First-principles data

When tetragonal ordered PdGe0.5Si0.5 [No. 99] is calculated with r2SCAN, the ΔEf is -0.39 eV atom⁻¹.
When monoclinic InGa4NAs4 [No. 8] is calculated with PBEsol, the ΔEf is -0.19 eV atom⁻¹.